DFT results

With DFT-HSE06, we obtain for the (100) surface of NiPd₄Fe₄ (I4/mmm, no. 139) (slab thickness = 8.0 Å) a largest spin moment on one atom of 3.476 μB.